Computed values

- amorphous HfO2 with 6.7 OH per nm², reaction Hf(NMe2)4 → HfC8H24N4(H)* (in which the surface's O-H bond parts, with what it took from the surface in brackets; Hf(NMe2)4 = tetrakis(dimethylamido)hafnium) at a full inhibitor layer of 1,2-ethanedithiol (bound by ethanedithiol + OH* → C2H5S2* + H2O; 3.3 per nm²), less one molecule per cell,, 1.19 nm² cell: ωB97M-V//r2SCAN+rVV10 (remark: not checked against measurements; from a constrained structure, not a true saddle; one patch of a glass that a learned potential made) ETS relative to the separated reactants -1.38 eV